r2SCAN meta-GGA run on NbPd₆Ag in P4/mmm finished: DOS at the Fermi level = 0.62 per eV per atom